DFT results

Compound & Symmetry & System & Functional & Remark & Result \\
\hline
Sc5As3 & Pnma & - & DFT (r2SCAN) & - & average volume per atom 19.8 Å3/atom \\
TmV$_{31}$C$_{31}$H & No. 12 & - & DFT (r2SCAN) & 4f moments left out & net spin moment 0.00 μB per atom \\
BaSrTeSe & No. 160 & - & HSE06+D3 & - & calculated E$_g$ 2.32 eV \\
ThCd$_{16}$Ge$_{15}$As$_{32}$ & No. 81 & - & HSEsol & - & ΔH$_f$ -0.14 eV atom⁻¹ \\
In$_{32}$GaBi$_{31}$O(001) surface & No. 6 & - & r²SCAN+rVV10 & - & surface energy γ 0.30 J/m^2 \\
Ca$_2$NiO$_4$ & No. 64 & - & DFT (r2SCAN) & - & D$_{calc}$ 4.28 g/cm3; energy above the lowest-energy combination of other phases 33 meV atom⁻¹; cohesive energy (E$_{coh}$) 5.15 eV atom⁻¹ \\
MgZn$_2$Te$_3$ & No. 9 & - & HSEsol & - & calculated min. direct gap 2.51 eV; calculated E$_g$ (with SOC) 2.21 eV; D$_{calc}$ 5.03 g/cm3; energy above the lowest-energy combination of other phases 12 meV atom⁻¹ \\
strontium orthotellurate (Sr$_3$TeO$_6$) & No. 14 & - & DFT (r2SCAN) & - & energy gain upon hole self-trapping 0.75 eV; single-particle level of the hole polaron measured from the VBM 2.11 eV \\
Li$_7$Be$_4$Mo$_9$Si$_{14}$N$_{36}$ & No. 8 & - & r²SCAN+rVV10 & - & elongation ratio of the Wulff shape 1.01; flatness of the minimum-surface-energy crystal shape 4.12; Wulff area ratio A$_{hkl}$/A$_{total}$ for the dominant form 69 %; area-averaged γ of the equilibrium crystal shape (ECS) 1.41 J/m^2; energy of formation of a 5 nm nanocrystal -1.017 eV atom⁻¹; ECS sphericity 0.66 \\
Zr$_4$O$_5$N$_2$(001) surface & No. 12 & - & DFT (PBEsol) & - & surface energy γ 0.61 J/m^2 \\
MgNi$_2$O$_4$(012) surface & No. 51 & on: anion & r²SCAN+U & - & energy of adsorption E$_{ad}$ of H bound to an anion -2.10 eV \\
BaIrO5 & P-1 & - & r²SCAN+rVV10 & - & net spin moment 0.00 μB per atom \\
Bi$_{4}$GaW$_{4}$Ta$_{9}$Cs & Pmmm & - & DFT (r2SCAN) & - & average volume per atom 22.9 Å3/atom \\
Cd6GeTe8 & F-43m & - & hybrid DFT (HSE06) & - & calculated min. direct gap 0.18 eV \\
MgCu$_2$Si$_2$ & No. 139 & - & DFT (PBEsol) & - & D$_{calc}$ 4.67 g/cm3; energy above the lowest-energy combination of other phases 62 meV atom⁻¹; DOS at the Fermi level 0.32 per eV per atom \\
Ti$_2$Se$_3$S$_3$ & No. 6 & - & DFT (r2SCAN) & - & ΔH$_f$ -1.04 eV atom⁻¹ \\
RbNa$_{11}$Rh$_6$F$_{36}$(0001) surface & No. 143 & - & DFT (r2SCAN) & - & surface energy γ 0.16 J/m^2 \\
NaGaOS & No. 36 & - & r²SCAN+rVV10 & - & modulus of rigidity 30 GPa; tensile modulus 75 GPa \\
CdAl16Sn7O32 & Pm & - & r²SCANh & - & calculated E$_g$ 3.58 eV \\
Ta$_8$InTe & No. 129 & - & r²SCAN+rVV10 & - & D$_{calc}$ 13.88 g/cm3; energy above the lowest-energy combination of other phases 43 meV atom⁻¹; cohesive energy (E$_{coh}$) 7.24 eV atom⁻¹; DOS at the Fermi level 0.92 per eV per atom \\
Th$_2$HfTaON$_5$ & No. 7 & - & DFT (r2SCAN) & - & bulk modulus K 214 GPa \\
Ag$_7$Hg$_4$AlSn$_3$MoTe$_8$Se$_8$ & No. 1 & - & r²SCAN+rVV10 & - & net spin moment 0.00 μB per atom \\
Ta$_{4}$CsTe$_{8}$ & P$\bar{6}$m2, hexagonal & - & r²SCAN+rVV10 & - & average volume per atom 36.0 Å3/atom \\
Ba$_6$RuSb$_2$ & No. 225 & - & r²SCAN+rVV10 & - & ΔH$_f$ -0.60 eV atom⁻¹ \\